Within GGA-PBEsol, Pr3Co3Ga (space group Cmcm, orthorhombic) is found to have a formation energy per atom of -0.18 eV per atom. BaSrCeHfO6 (space group P-1) was studied in r²SCAN, where its calculated band gap equals 2.58 eV. Th3Al2C2 (space group I4/mmm, tetragonal) was studied in the RPA on the volume (on r²SCAN's orbitals), where its volume in the random-phase approximation equals 21.06 Å³ per atom. Ga2SiTe (space group I-42d) (light: 520, lifetime: 1, gap: G0W0, bands: semilocal) was studied in G0W0@r²SCAN, with r²SCAN's spin-orbit correction, where its calculated absorber band gap in the cell equals 1.43 eV. Rb2HgSnSe4 (space group I-42m, tetragonal) was studied in HSE, where its calculated minimum direct band gap equals 2.41 eV and its calculated fundamental gap including spin–orbit effects equals 2.28 eV. Within r²SCAN, Ca2(CO3)F2 (space group Pbcn, orthorhombic) is found to have a formation energy per atom of -3.10 eV per atom. ordered HgTe0.2Se0.8 (space group P3m1, trigonal) was studied in r²SCAN+rVV10, where its magnetic moment per atom equals 0.00 Bohr magnetons per atom. The (231) surface plane of Cs4InI5 (space group I4, tetragonal) was studied in r²SCAN+rVV10, where its surface energy equals 0.20 J/m2.